DFT results

At the HSE06 ΔSCF on r²SCAN+rVV10 geometries level, a C atom (in C8H13HfO; bonded to 3 H and O) of the adsorbed product of the step O-H* + Hf(MeCp)2Me(OMe) → O-Hf(MeCp)Me(OMe)* + MeCpH on α-cristobalite SiO2(101) surface with 4.9 single silanol groups per nm² (0.61 nm⁻² coverage) (remark: not checked against measurements; the product may have lower forms) shows a core-level C 1s binding-energy shift (relative to C bonded to 3 H and O in gaseous Hf(MeCp)2Me(OMe)) of 0.22 eV.